Simulation summary

| Compound | Space group | Method | Result |
|---|---|---|---|
| cubic TiVWAl | F-43m | r2SCAN | ε′(633 nm) 3.7; imaginary dielectric function ε_2(633 nm) 25 |
| orthorhombic Sr2PtGe3 | Fmmm | r2SCAN | NN Pt–Ge separation 2.44 Å; NN Sr–Ge separation 3.35 Å |
| C12H11ClN2O | P21 | r2SCAN+rVV10 | hole effective mass along a 5.4 m0; hole effective mass along [010] 7.3 m0 |
| tetragonal CaYRhPt | P4mm | r2SCAN | electronic density of states N(E_F) with SO coupling 0.21 per eV per atom; binding energy per atom relative to free atoms (SOC included) 5.01 eV atom⁻¹ |